{"formula": "migration of the C atom deeper into Rh at its (100) surface", "case": "carbon at 1.7 atoms per nm², moving from its lowest energy minimum at depths up to 2.15 Å to its lowest at depths of 2.15 to 4.3 Å", "xc": "rev-vdW-DF2", "overall activation energy (no ZPE) [eV]": 1.75, "ZPE(TS) − ZPE(IS) [eV]": -0.01, "prefactor of the rate constant at 300 °C [s⁻¹]": 7.1e+12}
{"formula": "elementary step CH3CH2CH2CH2* + * → CH3CH2CHCH2* + H* on Ru(0001)", "xc": "RPBE//rev-vdW-DF2", "remark": "not checked against measurements", "ΔE_rxn (species adsorbed separately) [eV]": -0.34}
{"formula": "gas-phase ion-pair formation e⁻ + HNEtMe → NHEt⁺ (rearranged) + CH3⁻ + e⁻", "case": "parent molecule: ethylmethylamine", "xc": "ωB97M-V//ωB97X-D3(BJ)", "remark": "not checked against measurements", "thermodynamic threshold energy at 0 K [eV]": 8.66}
{"formula": "a-ZrO2/a-Al2O3 interface with a nearby oxygen vacancy", "case": "1.8 Å inside amorphous ZrO2 from interface 1, site with 4 bonds to Zr, EF set at EV of amorphous ZrO2, exchange with O2 molecules", "xc": "HSE", "remark": "one site in one model; not checked against measurements", "formation energy, charge state +1 [eV]": 1.07, "formation energy, charge state 0 [eV]": 5.62}
{"formula": "diamond cubic Si", "sg": "Fd-3m", "case": "Ta on Si's site, charge 0, spin 1/2, about D2d symmetry, nucleus: Si with 4 Si at 2.35 to 2.36 Å, 3.9 Å from the atom with the most spin, mean of 8 alike", "xc": "HSE", "remark": "the isotropic part lacks core polarization", "isotropic hyperfine interaction with the ²⁹Si nucleus [MHz]": -31.7, "b(²⁹Si) (A∥ = a + 2b) [MHz]": -1.20}
{"formula": "reaction MnH(CO)2(g) → MnH(CO)(g) + CO(g)", "xc": "PBE0-D3(BJ)//ωB97X-D3(BJ)", "remark": "not checked against measurements; a ground state's spin is unsure", "energy required to break the bond at T = 0 K [eV]": 0.75}
{"formula": "the gas-phase ion-pair formation e⁻ + Ta(NtBu)(NEtMe) → Ta(NtBu)⁻ + NEtMe⁺ (rearranged) + e⁻", "xc": "ωB97M-V//ωB97X-D3(BJ)", "remark": "not checked against measurements", "thermodynamic threshold energy at 0 K [eV]": 8.44}
{"formula": "gas-phase reaction ScCl3(py) → ScCl3 + pyridine", "case": "py: pyridine", "xc": "ωB97M-V//PBE0-D3(BJ)", "remark": "not checked against measurements", "bond dissociation enthalpy (BDE) at 298 K [kJ/mol]": 165.9, "Gibbs free energy change of the reaction at 298 K and 1 bar [kJ/mol]": 124, "Gibbs free energy change of the reaction at 500 K and 1 bar [kJ/mol]": 93, "Gibbs free energy change of the reaction at 700 K and 1 bar [kJ/mol]": 62}